Calculated properties

Within GGA-PBEsol, In6PAs5 (P-4m2) (remark: without LO-TO splitting) is found to have a top optical phonon of 300 cm-1.

Ga2AlN2P (Imm2, No. 44) (+1.6% isotropic strain within the (001) plane) was studied in r2SCAN0, where its calculated smallest direct gap equals 2.223 eV.

AlClBr2 (P1, No. 1) was studied in r2SCAN+D4 (remark: doubtful: it includes the strain energy of another functional's geometry), where its energy of formation equals -1.57 eV/atom.

ZrTiPd (P4/mmm, No. 123) was studied in r2SCAN+SOC, where its energy of formation equals -0.46 eV/atom.

SrPbTeO6 (P312, No. 149) (+1.5% shear deformation between [0001] and [11-20]) was studied in r2SCAN+rVV10, where its calculated band gap equals 2.34 eV.

SnCdTe2 (P3m1) (-1.5% biaxial strain in the (0001) plane) was studied in r2SCAN+rVV10, where its energy relative to the unstrained cell equals 2.847 meV/atom and its mean in-plane stress, positive in tension equals -0.829 GPa.

HfNi6Al (P-6m2, No. 187) was studied in GGA-PBEsol, where its shear modulus (Hill average) equals 71.96 GPa, its Young's modulus (Hill average) equals 192.7 GPa, its elastic constant C11 equals 299.7 GPa, its elastic constant C12 equals 157.0 GPa, its elastic constant C13 equals 134.4 GPa and its elastic constant C33 equals 347.8 GPa.

YZn3Cu2 (Cmmm, No. 65) was studied in r2SCAN+rVV10, where its volume equals 15.5 Å³/atom.

ordered Mg0.25Cd0.75Se0.25Te0.75 (R3m, No. 160) was studied in GAM (remark: without LO-TO splitting), where its top optical phonon equals 235 cm-1.

TiGaB (P-6m2, No. 187) was studied in DFT-LDA, where its lowest optical phonon at the zone centre (negative if imaginary) equals 109.2 cm⁻¹.

KAg2AlF6 (Fm-3m, No. 225) was studied in PET-MAD-S 1.6 (machine-learned potential), where its energy of formation equals -2.53 eV/atom.

Within HSE06 hybrid DFT, Ba2Au3Pb (Pmm2) (on the lattice of Ba2Au3Ge) is found to have a calculated band gap of 0.00 eV.

SiSSe (Cmmm, No. 65) was studied in rev-vdW-DF2, where its volume equals 24.5 Å³/atom.

Within GGA-PBEsol, In3Bi2 (P-3m1, No. 164) is found to have a lowest optical phonon at the zone centre (negative if imaginary) of 41.97 cm⁻¹.

AgIn2NiSb2 (F222, No. 22) was studied in BEEF-vdW, where its density of states within about 0.4 eV of the Fermi level equals 0.509 states/eV per atom.

ordered Ba0.75Sr0.25HfO3 (Amm2, No. 38) (+3.6% biaxial strain parallel to (001), zero out-of-plane strain) was studied in HSE12, where its calculated smallest direct gap equals 5.514 eV.

PtNiAl2 (I-4m2, No. 119) was studied in optB86b-vdW, where its density of states within about 0.2 eV of the Fermi level equals 0.245 states/eV per atom, its mean Fermi velocity equals 7.571 10⁵ m/s, its Drude plasma energy (mean over directions) equals 5.481 eV, its Drude plasma energy (in the basal plane) equals 6.082 eV, its Drude plasma energy (along c) equals 4.020 eV and its resistivity times mean free path, ρλ (mean over directions) equals 13.70 10⁻¹⁶ Ω m².

Nb2WAu2 (I4/mmm, No. 139) was studied in r2SCAN meta-GGA, where its density equals 14.77 g/cm³, its mean distance to the nearest neighbour equals 2.814 Å, its lattice constant a equals 3.345 Å, its lattice constant c equals 15.35 Å and its mean distance from the W site to its 14 nearest neighbours equals 2.997 Å.

TaRu3 (I4/mmm, No. 139) was studied in optB86b-vdW, where its energy of formation equals -0.13 eV/atom.

Ta2CO (P3m1, No. 156) was studied in HSE06 hybrid DFT, where its density of states within about 0.2 eV of the Fermi level equals 0.109 states/eV per atom, its shear modulus (Hill average) equals 74.66 GPa, its Young's modulus (Hill average) equals 201.7 GPa, its elastic constant C11 equals 286.5 GPa, its elastic constant C12 equals 168.4 GPa and its elastic constant C13 equals 173.2 GPa.

Within DFT-LDA, trigonal Se (P3121) is found to have a calculated band gap of 0.78 eV. Experiment gives it a band gap of 1.74 eV.

PtSeO4 (I-4) was studied in GGA-PBEsol, where its mean electron mass equals 0.68 m_e.

In3Al2P2Bi3 (R3m) (on the lattice of In3Al2P2Sb3) was studied in GGA-PBEsol, where its calculated band gap equals 0.00 eV.

Within HISS, Sc2GeSe (R-3m, No. 166) is found to have a volume of 20.9 Å³/atom.